Calculated properties

AcRhH6 (R-3m) (-3% biaxial strain in the (0001) plane) was studied in HSE06, where its strain along the (0001) plane normal equals 2.285 %. GdGa3O6 (R3) (-1.2% uniaxial strain along [0001]) was studied in MGGAC, where its magnetic moment per atom equals 0.70 Bohr magnetons per atom. K2N3I (P4/mbm) was studied in r²SCAN, where its lowest Γ-point phonon frequency excluding acoustic modes (imaginary reported as negative) equals 45.86 cm-1. Within PBEsol, ZrNi2Si2 (I4/mmm) is found to have an E_f of -0.90 eV per atom.